[harmonic transition-state theory on optB88-vdW//rev-vdW-DF2] CH3CH(CH3)OH* decomposition to CH3CH(CH3)O* + H* over Mo(110) in the presence of coadsorbed ethylcyclopentadienyl (EtCp) at 2.3 nm⁻², 1.75 nm² cell (remark: the same calculation in rev-vdW-DF2 missed its lab check on clean surfaces' barriers; any barrier to entering the layer is left out; may be too fast, as any rise to the separated fragments isn't counted): log10 of the reaction probability per collision from the gas (300 °C, if the layer doesn't block it) = -0.2
[harmonic transition-state theory on rev-vdW-DF2] the reaction HCOOH* → HCOO* + H* on Ru(10-15) precovered with 1.8 PhEt per nm², 1.69 nm² cell, PhEt: ethylbenzene (remark: this method missed its lab check on clean surfaces' barriers; any barrier to entering the layer is left out): log10 of the reaction probability per collision from the gas (300 °C, if the layer doesn't block it) = 0.0